## Co6PdNi5 in Immm
MACE-MPA-0 (machine-learned potential) results
remark: without LO-TO splitting
top zone-centre optical mode: 247 cm-1

## CBrN in Pmmn, under 1.5 GPa pressure
PBEsol+D3(BJ) results
remark: without LO-TO splitting
top zone-centre optical mode: 2176 cm-1

## Cu2ZnCl4 in I-42m
MACE-MPA-0 (machine-learned potential) results
remark: without LO-TO splitting
top zone-centre optical mode: 263 cm-1

## C12H16NiO2S8 in P-1, under 4 GPa pressure
rVV10 results
remark: without LO-TO splitting
top zone-centre optical mode: 3072 cm-1

## Ag3Cd in Pm-3m
PET-OMAD-S (machine-learned potential) results
remark: without LO-TO splitting
top zone-centre optical mode: 163 cm-1

## In2AlAs3 in I4/mmm
PBEsol results
remark: without LO-TO splitting
top zone-centre optical mode: 238 cm-1

## Pd5Ag2Te in I4mm
PBEsol results
remark: without LO-TO splitting
top zone-centre optical mode: 226 cm-1

## WCo3Ni4 in I4/mmm
MACE-MPA-0 (machine-learned potential) results
remark: without LO-TO splitting
top zone-centre optical mode: 238 cm-1